LAK ΔSCF on r2SCAN geometries run on InGaZnO₄ in a low-density amorphous state at 5.53 g/cm³, O atom (neighbours Zn at 1.90 Å (which has 4 O), Ga at 1.95 Å (5 O), Zn at 1.98 Å (4 O), In at 2.32 Å (6 O)), defect-free, quenched sample 1 (remark: not checked against measurements; a learned potential made the glass) finished: O 1s binding energy relative to the average for oxygen in the defect-free film = 0.37 eV
HSE06 ΔSCF on r2SCAN geometries run on amorphous In-Ga-Zn-O (In:Ga:Zn = 3:1:2), O atom (neighbours Ga at 1.85 Å (which has 4 O), In at 2.03 Å (5 O), In at 2.08 Å (5 O); 3.81 Å from the defect) at interstitial H (charge -1; as H on metal; nearest metals Zn at 1.7 Å, In at 1.9 Å, Ga at 2.4 Å, Zn at 3.2 Å and In at 3.3 Å) (remark: not checked against measurements; a learned potential made the glass; usually not the lowest form at this charge; without the cell's charged background, about 0.2 eV higher per unit of positive charge) finished: O 1s binding energy relative to the average for oxygen in the defect-free film = 0.19 eV
PBEsol ΔSCF on r2SCAN geometries run on monoclinic HfO₂ (space group #14), mercury at the hafnium position (Hg_Hf), charge -2, atom: O with 2 Hf at 1.96 to 2.05 Å and 1 Hg at 2.22 Å, 2.2 Å from the defect (remark: such values missed their lab check) finished: oxygen 1s core-electron binding energy minus its value at the same site in the defect-free lattice = -0.94 eV, O 1s XPS chemical shift vs. the mean of all oxygen sites in the defect-free crystal = -1.18 eV
HSE06 ΔSCF on r2SCAN geometries run on cubic Sc₂O₃, hydrogen interstitial defect (Hᵢ), charge -1, atom: O with 4 Sc at 2.03 to 2.14 Å, 2.3 Å from the defect (remark: such values missed their lab check) finished: O 1s core-level shift (CLS) referenced to the ideal bulk crystal = -0.37 eV
LAK ΔSCF on r2SCAN geometries run on amorphous InZnO_x (In/Zn = 1/1), O atom (neighbours Zn at 1.98 Å (which has 4 O), In at 2.14 Å (5 O), In at 2.15 Å (5 O), In at 2.22 Å (5 O); 2.43 Å from the defect) at an O vacancy holding one H (charge +1; as H on metal; the missing O was bonded to 4 In; nearest metals In at 2.1 Å, In at 2.1 Å, In at 2.4 Å, In at 2.5 Å and In at 3.6 Å) (remark: not checked against measurements; a learned potential made the glass; without the cell's charged background, about 0.2 eV higher per unit of positive charge) finished: O 1s binding energy relative to the average for oxygen in the defect-free film = 0.07 eV
HSE06 ΔSCF on r2SCAN geometries run on amorphous Ga-Zn oxide (Ga:Zn = 2:1), O atom (neighbours Ga at 1.87 Å (which has 4 O), Ga at 1.91 Å (4 O), Zn at 2.03 Å (4 O), Zn at 2.24 Å (4 O); 2.66 Å from the defect) at an O vacancy holding one H (charge +1; as H on metal; the missing O was bonded to 2 Ga and 2 Zn; nearest metals Ga at 1.8 Å, Zn at 2.1 Å, Ga at 2.4 Å, Zn at 2.6 Å and Ga at 3.4 Å) (remark: not checked against measurements; a learned potential made the glass; without the cell's charged background, about 0.2 eV higher per unit of positive charge) finished: O 1s binding energy relative to the average for oxygen in the defect-free film = 0.79 eV
HSE06 ΔSCF run on amorphous HfO2 on amorphous InGa3Zn2O8, O atom (bonded to 3 Hf at 2.10 to 2.12 Å; 1.7 Å into the amorphous HfO2 from the interface) in a stack (remark: atoms' shifts narrowly missed their lab check; one small model of the interface; includes this model's interface dipole) finished: O 1s XPS peak shift towards higher binding energy from the average position inside the amorphous InGa₃Zn₂O₈ = -0.47 eV
LAK ΔSCF on r2SCAN geometries run on amorphous InGaO_x (In/Ga = 3/1), O atom (of a hydroxyl; neighbours Ga at 1.92 Å (which has 4 O), Ga at 2.22 Å (5 O), In at 2.47 Å (4 O); H at 0.969 Å; 0.97 Å from the defect) at interstitial H (charge -1; as a hydroxyl; nearest metals Ga at 2.4 Å, Ga at 2.5 Å, In at 2.7 Å, Ga at 2.8 Å and In at 3.0 Å) (remark: a learned potential made the glass; it may ionize in a larger cell; metals trap two of the electrons, and in HSE06 such forms are almost never as stable as charge +1; includes a lasting rearrangement of the glass; without the cell's charged background, about 0.2 eV higher per unit of positive charge) finished: O 1s binding energy relative to the average for oxygen in the defect-free film = 2.09 eV
r2SCAN ΔSCF run on amorphous Ga2O3, O atom (neighbours Ga at 1.86 Å (which has 5 O), Ga at 1.89 Å (4 O), Ga at 1.91 Å (5 O); 2.31 Å from the defect) at an O vacancy (charge +2; the missing O was bonded to 4 Ga; nearest metals Ga at 1.9 Å, Ga at 2.1 Å, Ga at 2.4 Å, Ga at 2.6 Å and Ga at 3.1 Å) (remark: not checked against measurements; a learned potential made the glass; without the cell's charged background, about 0.2 eV higher per unit of positive charge) finished: O 1s binding energy relative to the average for oxygen in the defect-free film = 0.39 eV
r2SCAN ΔSCF on r2SCAN+rVV10 geometries run on Si(111)–CH₃ (one Si–CH₃ bond on each surface Si), O atom (in H2O, which has no bond to the surface; bonded to 2 H) of reacted H2O2 (split into H2O (with no bond to the surface) and O (on Si)), coverage 0.87 per nm² (remark: not checked against measurements; other products may be lower; less sure, as electrons probably drifted into a level that the hole pulls down) finished: chemical shift ΔEb of the O 1s photoelectron line, referred to O attached to H and a second O in gas-phase H₂O₂ = -2.89 eV, final-state (screening) part of the O 1s shift (relative to O bonded to H and O in gaseous H2O2) = -1.12 eV
HSE06 ΔSCF run on HfO2/SiO2 on Si0.75Ge0.25(001) strained to Si, O atom (bonded to 4 Hf at 2.11 to 2.32 Å; 1.9 Å into the amorphous HfO2 from the SiO2/HfO2 interface nearest the channel's upper face) in a stack (remark: atoms' shifts narrowly missed their lab check; one small model of the interface; the alloy is an ordered stand-in; includes this model's interface dipole) finished: O 1s core-level shift relative to the mean binding energy inside the amorphous SiO₂ on the channel's top face = -1.15 eV
HSE06 ΔSCF on r2SCAN geometries run on amorphous In-Ga-Zn oxide (In:Ga:Zn = 4:2:3), O atom (neighbours Ga at 1.82 Å (which has 4 O), Ga at 1.93 Å (5 O), In at 2.19 Å (5 O); 3.68 Å from the defect) at interstitial H (charge -1; as H on metal; nearest metals In at 1.8 Å, In at 2.1 Å, Zn at 2.5 Å, Ga at 2.5 Å and Zn at 3.2 Å) (remark: not checked against measurements; a learned potential made the glass; usually not the lowest form at this charge; without the cell's charged background, about 0.2 eV higher per unit of positive charge) finished: O 1s binding energy relative to the average for oxygen in the defect-free film = -0.19 eV
PBEsol ΔSCF on r2SCAN geometries run on cubic Y₂O₃ (space group #206), antimony at the yttrium position (Sb_Y), charge +2, on the Y site with 6 O at 2.28 Å, atom: O with 1 Sb at 2.03 Å and 3 Y at 2.35 to 2.43 Å, 2.0 Å from the defect (remark: such values missed their lab check) finished: O 1s core-level shift (CLS) referenced to the ideal bulk crystal = 1.22 eV
r2SCAN ΔSCF run on amorphous InGaO_x (In/Ga = 1/2), O atom (neighbours Ga at 1.82 Å (which has 4 O), Ga at 1.87 Å (5 O), Ga at 2.10 Å (5 O); 2.42 Å from the defect) at an O vacancy holding one H (charge -1; as H on metal; the missing O was bonded to 4 Ga; nearest metals Ga at 1.7 Å, Ga at 2.0 Å, Ga at 2.2 Å, Ga at 2.2 Å and Ga at 3.3 Å) (remark: not checked against measurements; a learned potential made the glass; it may ionize in a larger cell; metals trap two of the electrons, and in HSE06 such forms are almost never as stable as charge +1; without the cell's charged background, about 0.2 eV higher per unit of positive charge) finished: O 1s binding energy relative to the average for oxygen in the defect-free film = 0.05 eV
PBEsol ΔSCF on r2SCAN+rVV10 geometries run on Mo(110), with half a layer of O in threefold hollows (2×1), O atom (bonded to C) of intact adsorbed CO, coverage 0.89 per nm² (remark: not checked against measurements) finished: ΔBE(O 1s) vs. O bonded to C in CO(g) (adsorbate-free surface work function Φ added) = -6.16 eV
HSE06 ΔSCF on r2SCAN geometries run on amorphous In-Ga-Zn-O (In:Ga:Zn = 4:1:1), O atom (of a hydroxyl; neighbours In at 2.24 Å (which has 6 O), In at 2.25 Å (6 O), In at 2.46 Å (5 O); H at 0.972 Å; 0.97 Å from the defect) at an O vacancy holding two H (charge +2; as one H on metal and a hydroxyl; the missing O was bonded to 4 In; nearest metals In at 2.1 Å, In at 2.2 Å, In at 2.3 Å, In at 2.7 Å and In at 3.6 Å) (remark: a learned potential made the glass; includes a lasting rearrangement of the glass; without the cell's charged background, about 0.2 eV higher per unit of positive charge) finished: O 1s binding energy relative to the average for oxygen in the defect-free film = 1.80 eV
RPBE ΔSCF on r2SCAN+rVV10 geometries run on bare cubic TaN(100), distorted, O atom (bonded to Ta of the surface) of reacted O3 (split into 3 × O (on Ta)), coverage 0.65 per nm² (remark: not checked against measurements; the thin slab distorts; the surface is metastable, as it has a lower form; the slab is probably too thin, so it may be 0.4 eV off; other products may be lower) finished: O 1s XPS BE shift (ref. O bonded to O in O₃ gas, adsorbate-free surface WF added) = -8.50 eV
r2SCAN ΔSCF run on amorphous In-Ga-Zn-O (In:Ga:Zn = 1:3:6), O atom (neighbours Ga at 1.84 Å (which has 4 O), Ga at 1.87 Å (4 O), In at 2.09 Å (5 O)), defect-free, quenched sample 2 (remark: not checked against measurements; a learned potential made the glass) finished: O 1s binding energy relative to the average for oxygen in the defect-free film = 0.69 eV
r2SCAN ΔSCF run on amorphous In-Ga-Zn-O (In:Ga:Zn = 3:1:1), O atom (of a hydroxyl; neighbours In at 2.16 Å (which has 5 O), In at 2.27 Å (6 O); H at 0.980 Å; 0.98 Å from the defect) at interstitial H (charge -1; as a hydroxyl; nearest metals In at 2.7 Å, In at 2.7 Å, In at 2.9 Å, In at 3.0 Å and Ga at 3.0 Å) (remark: a learned potential made the glass; metals trap two of the electrons, and in HSE06 such forms are almost never as stable as charge +1; without the cell's charged background, about 0.2 eV higher per unit of positive charge) finished: O 1s binding energy relative to the average for oxygen in the defect-free film = 1.21 eV
PBEsol ΔSCF on HSE06 geometries run on Al₂O₃/Al₀.₂₅Ga₀.₇₅N(0001), O atom (bonded to 3 Al at 1.79 to 2.02 Å; 2.0 Å from the defect's centre; 4.1 Å into the amorphous Al2O3 from the interface at the Ga face (0001) of Al0.25Ga0.75N) at an O vacancy (charge 0; 4.8 Å into the amorphous Al2O3 from the interface at the Ga face (0001) of Al0.25Ga0.75N) in a stack (remark: atoms' shifts narrowly missed their lab check; one small model of the interface; the glass has partly ordered; atoms move off their sites) finished: O 1s binding energy shift relative to the average inside the defect-free amorphous Al₂O₃ = -0.64 eV, initial-state component of the O 1s binding-energy shift, referenced to the average peak position inside the pristine a-Al₂O₃ = -0.34 eV, O 1s CLS, screening part (ref. mean line inside defect-free a-Al₂O₃) = -0.30 eV
HSE06 ΔSCF run on amorphous Al₂O₃/amorphous SiO₂ heterostructure, O atom (bonded to 4 Al at 1.80 to 2.13 Å; 2.4 Å into the amorphous Al2O3 from the interface) in a stack (remark: atoms' shifts narrowly missed their lab check; one small model of the interface) finished: O 1s XPS peak shift towards higher binding energy from the average position inside the amorphous Al₂O₃ = -0.01 eV
HSE06 ΔSCF run on amorphous SiO2 on amorphous InGaZnO4, O atom (bonded to 1 H at 0.98 Å, 1 Ga at 1.85 Å and 1 In at 2.29 Å; bonded to the added H; 2.0 Å into the amorphous InGaZnO4 from the interface) at an O vacancy with added H (charge +3; 1.2 Å into the amorphous InGaZnO4 from the interface) in a stack (remark: atoms' shifts narrowly missed their lab check; one small model of the interface; includes a wider rearrangement of the stack; atoms move off their sites; the passivant doesn't stay bonded at the defect) finished: O 1s binding energy shift relative to the average inside the defect-free amorphous InGaZnO₄ = 1.84 eV
r2SCAN ΔSCF run on alpha-quartz SiO₂, pair made of zirconium at the silicon position and a hydrogen interstitial defect (Zr_Si–Hᵢ), charge +1, atom: O with 1 H at 0.99 Å, 1 Si at 1.70 Å and 1 Zr at 2.13 Å, 1.0 Å from the defect (remark: such values missed their lab check) finished: O 1s core-level shift (CLS) referenced to the ideal bulk crystal = 2.85 eV, initial-state term of ΔEB(O 1s) (defective minus perfect crystal) = 2.93 eV, core-hole screening component of the oxygen 1s XPS chemical shift vs. the defect-free crystal = -0.08 eV
r2SCAN ΔSCF run on MgO (space group Fm-3m), F on O's site, charge +1, atom: O with 6 Mg at 2.08 to 2.14 Å, 2.9 Å from the defect (remark: such values missed their lab check) finished: O 1s core-level shift (CLS) referenced to the ideal bulk crystal = 0.48 eV, initial-state term of ΔEB(O 1s) (defective minus perfect crystal) = 0.49 eV, core-hole screening component of the oxygen 1s XPS chemical shift vs. the defect-free crystal = -0.01 eV
r2SCAN ΔSCF on HSE06 geometries run on amorphous HfO₂/amorphous Al₂O₃ heterostructure, O atom (bonded to 1 Al at 1.84 Å and 2 Hf at 2.08 to 2.12 Å; 2.8 Å from the defect's centre; 1.7 Å into the amorphous HfO2 from the interface) at an O vacancy (charge +1; spin moment 1 μB; 3.1 Å into the amorphous HfO2 from the interface) in a stack (remark: atoms' shifts narrowly missed their lab check; one small model of the interface; the mean of any spin-split line) finished: O 1s binding energy shift relative to the average inside the defect-free amorphous HfO₂ = 0.74 eV
HSE06 ΔSCF run on SiO₂/strained-Si₀.₇₅Ge₀.₂₅(110) (in-plane lattice constant of Si), O atom (bonded to 2 Si at 1.61 to 1.71 Å with an angle of 130°; 2.7 Å from the defect's centre; 1.4 Å into the amorphous SiO2 from the interface) at interstitial H (charge -1; at the interface) in a stack (remark: atoms' shifts narrowly missed their lab check; one small model of the interface) finished: EB(O 1s, with defect) − EB(O 1s, same atom without defect) = -0.79 eV
PBEsol ΔSCF on r2SCAN+rVV10 geometries run on hydroxylated α-Al2O3(0001), with 15.3 bridging OH per nm², O atom (bonded to C and Al; accepting 2 H bonds from O) of intact adsorbed AlMe2(OiPr), coverage 0.73 per nm² (remark: not checked against measurements) finished: O 1s core-level shift with respect to O bound to C and Al in gaseous dimethylaluminum isopropoxide = -1.51 eV
LAK ΔSCF on r2SCAN geometries run on amorphous In-Ga-Zn oxide (In:Ga:Zn = 2:1:2), O atom (neighbours Zn at 1.93 Å (which has 5 O), Zn at 1.95 Å (4 O), Zn at 1.97 Å (4 O)), defect-free, quenched sample 4 (remark: not checked against measurements; a learned potential made the glass) finished: O 1s binding energy relative to the average for oxygen in the defect-free film = 0.04 eV
RPBE ΔSCF on r2SCAN+rVV10 geometries run on clean RuAl(110), O atom (bonded to C and Si, and to Ru of the surface) of intact adsorbed Si(OEt)4, coverage 1.00 per nm² (remark: not checked against measurements; at best metastable, as a reacted form is lower) finished: core-level O 1s binding-energy shift (relative to O bonded to C and Si in gaseous Si(OEt)4, after adding the adsorbate-free surface's work function) = -0.95 eV
LAK ΔSCF on r2SCAN geometries run on amorphous In-Ga-Zn-O (In:Ga:Zn = 1:3:2), O atom (neighbours Zn at 1.93 Å (which has 4 O), Zn at 1.98 Å (4 O), Zn at 1.99 Å (4 O), Zn at 2.00 Å (4 O)), defect-free, quenched sample 7 (remark: not checked against measurements; a learned potential made the glass) finished: O 1s binding energy relative to the average for oxygen in the defect-free film = -0.50 eV
PBEsol ΔSCF on r2SCAN geometries run on wurtzite ZnO (space group P63mc), Ga on Zn's site next to Sn on Zn's site, charge +1, atom: O with 1 Ga at 1.84 Å and 2 Zn at 2.00 Å, 1.8 Å from the defect (remark: such values missed their lab check) finished: O 1s core-level shift (CLS) referenced to the ideal bulk crystal = 0.27 eV
LAK ΔSCF on r2SCAN geometries run on amorphous In-Zn oxide (In:Zn = 1:3), O atom (neighbours Zn at 1.97 Å (which has 4 O), Zn at 2.00 Å (4 O), Zn at 2.02 Å (5 O), In at 2.11 Å (6 O)), defect-free, quenched sample 1 (remark: not checked against measurements; a learned potential made the glass) finished: O 1s binding energy relative to the average for oxygen in the defect-free film = 0.07 eV